Task: estimate the HSE06 result for rhombohedral KNaBeGeI$_{6}$ (R3, rhombohedral).
Answer: electron band mass 1.14 m₀

Q: What does PET-OMat-S (machine-learned potential) give for hexagonal ZrCr$_{2}$AlC$_{2}$ (P6$_{3}$/mmc, hexagonal)?
A: The lowest zone-center optical phonon frequency (negative if imaginary) is 64.35 cm-1.